Simulation summary

Calculations on Sc8CoCu2 in C2/m with r²SCAN + SOC yield a MAE per unit volume of 0.0043 MJ/m³ and a magnetic anisotropy energy (MAE) of 0.0059 meV per magnetic atom.

Calculations on EuAl2Se2S2 in Cccm with r²SCAN + SOC yield a MAE per unit volume of 0.34 MJ/m³ and a magnetic anisotropy energy (MAE) of 0.36 meV per magnetic atom.

Calculations on Ti5CrRh4 in P4/mmm with r²SCAN + SOC yield a MAE per unit volume of -0.035 MJ/m³ and a magnetic anisotropy energy (MAE) of -0.031 meV per magnetic atom.

With r²SCAN + SOC, we obtain for Fe2Ge in Pnma a MAE per unit volume of 0.025 MJ/m³ and a magnetic anisotropy energy (MAE) of 0.0029 meV per magnetic atom.

With r²SCAN + SOC, we obtain for K2NaCrH6 in Fm-3m a MAE per unit volume of -0.012 MJ/m³ and a magnetic anisotropy energy (MAE) of -0.010 meV per magnetic atom.

With r²SCAN + SOC, we obtain for Fe2MnSb in Fm-3m a MAE per unit volume of 1.10 MJ/m³ and a magnetic anisotropy energy (MAE) of 0.13 meV per magnetic atom.

Calculations on VPd9Al2 in P4/mmm with r²SCAN + SOC yield a MAE per unit volume of -0.040 MJ/m³ and a magnetic anisotropy energy (MAE) of -0.043 meV per magnetic atom.

Calculations on SrFeIrP2 in I-4m2 with r²SCAN + SOC yield a MAE per unit volume of 4.39 MJ/m³ and a magnetic anisotropy energy (MAE) of 2.5 meV per magnetic atom.